First-principles data

Within LAK on r2SCAN geometries, ZnO in the P63mc structure containing 8.8×10²⁰ cerium impurities per cubic centimeter on 2.08% of the zinc lattice positions (neutral dopant array, unrelaxed cell (undoped r2SCAN lattice), site symmetry m, SOC off) (remark: not checked against measurements; another form is close in energy, and other methods may prefer it; the relaxation didn't fully converge) is found to have a mean energy of the third-lowest majority-spin Ce f level in the conduction band (above the valence band edge) of 4.62 eV, a bottom of the third-lowest majority-spin Ce f level in the conduction band (above the valence band edge) of 4.22 eV, a top of the third-lowest majority-spin Ce f level in the conduction band (above the valence band edge) of 4.77 eV, a filling of the third-lowest majority-spin Ce f level in the conduction band of 0.0 % and a share on Ce of the third-lowest majority-spin Ce f level in the conduction band of 85 %.